Calculated properties

PBEsol gives Cd2ZnS2Se (space group Imm2) an average electron effective mass of 0.10 m_e.